Crystal	Symmetry	Method	Electronic DOS in a window of about ±0.2 eV centered on the Fermi energy [states/eV per atom]
In<sub>3</sub>AuZr<sub>4</sub>	P4/mmm	vdW-DF3-opt1	0.718